First-principles data

Formula, Space group, Case, Functional, Electronic density of states near the Fermi level (within about 0.4 eV) [states/eV per atom]
Mo₃B₂, "P4/mbm, no. 127", "neutral boron self-interstitial, periodic cell with 30 atoms", DFT (PBE), 0.534